{"formula": "amorphous InGaZnO₄ quenched at 270 K/ps", "case": "O atom (bonded to 3 In; 3.49 Å from the defect) at interstitial H (charge -1; as a hydroxyl; nearest metals Ga at 2.3 Å, Ga at 2.8 Å, In at 3.3 Å, In at 3.3 Å and In at 3.6 Å)", "xc": "r2SCAN", "remark": "such values missed their lab check; a learned potential made the glass; metals trap two of the electrons, and in HSE06 such forms are almost never as stable as charge +1", "¹⁷O quadrupole coupling constant (C_Q) [MHz]": 4.99, "quadrupolar asymmetry parameter ηQ": 0.85}